the intermediate in the aqueous cleavage of the Mo-O bond of MoO2(OH)-OMoO2OH (a cluster model of MoO3) by NH3, 3 further explicit waters, etchant at 1 mol/L, a path on which the metal first binds the new group; at this point: with the bond whole and a new group other than water on the metal
functional: ωB97M-V/SMD//B3LYP-D4
Mo-O WBO (bond to leaving group): 0.80

second transition state for Mo–O bond cleavage in MoO<sub>2</sub>(OH)-OMoO<sub>2</sub>OH (MoO<sub>3</sub> cluster model) by H<sub>3</sub>PO<sub>4</sub> in aqueous solution, 4 further explicit waters, etchant at 1 mol/L, a path on which the metal first binds the new group; at this point: H transfer
functional: ωB97M-V/SMD//B3LYP-D4
Mo-O WBO (bond to leaving group): 0.23
net atomic charge of the molybdenum centre from intrinsic atomic orbitals: 1.89 e
leaving O atom charge (IAO): -0.83 e